rev-vdW-DF2 predicts that CHC(O)CC(CH)O* dissociation into CHC(O)CCO* and CH* on Ir(100) (remark: this method missed its lab check) has an activation energy from the adsorbed reactant of 0.84 eV.